DFT results

[r2SCAN+SOC] Ca₃Pd₈Pt (space group R-3m): formation enthalpy = -0.61 eV atom⁻¹